formula; system; theory; remark; result
non-crystalline Ga-Zn oxide of metal composition Ga:Zn = 1:5; "O atom (bonded to 4 Zn; 3.24 Å from the defect) (the lower in coupling of 2 such) at an O vacancy (charge 0; the missing O was bonded to 4 Zn; nearest metals Zn at 1.5 Å, Zn at 1.5 Å, Zn at 1.9 Å, Zn at 2.4 Å and Zn at 3.4 Å)"; r2SCAN; "such values missed their lab check; a learned potential made the glass"; "C_Q (e²qQ/h) of ¹⁷O 1.63 MHz; EFG tensor asymmetry 0.65"
non-crystalline In-Ga oxide of metal composition In:Ga = 3:1; "O atom (bonded to 2 In and 1 Ga; to 3 In and 1 Ga without the defect; 3.33 Å from the defect) at interstitial H (charge -1; as a hydroxyl; nearest metals In at 2.3 Å, In at 2.4 Å, In at 2.7 Å, In at 2.9 Å and In at 2.9 Å)"; HSE06 on r2SCAN geometries; "such values missed their lab check; a learned potential made the glass; metals trap two of the electrons, and in HSE06 such forms are almost never as stable as charge +1"; C_Q (e²qQ/h) of ¹⁷O 3.46 MHz
Ti(0001) with one top-layer Ti atom replaced by Sc; -; BEEF-vdW on rescaled rev-vdW-DF2 geometries; "the same calculation in rev-vdW-DF2 missed its lab check on pure metals; magnetic, but relaxed without spin"; "E_sub (Sc replacing Ti, solid Sc and Ti as references) -0.35 eV; E_seg (vs. equivalent site 4.5 Å deep, negative when this site is preferred) -0.55 eV"
one F atom on free-standing monolayer h-BN with a single-ring six-atom nanopore; at the maximum of the minimum-energy path through the sheet; r2SCAN+rVV10; the top is no saddle, but the path's highest minimum; "distance from the midplane of the sheet 0.12 Å; AIM atomic charge q(F) -0.82 e; magnetic moment on F within the projector augmented-wave sphere 0.05 Bohr magnetons; distance from the guest F to the nearest B atom in the sheet 1.34 Å; displacement of the most displaced sheet atom 0.32 Å; substrate deformation energy 0.95 eV"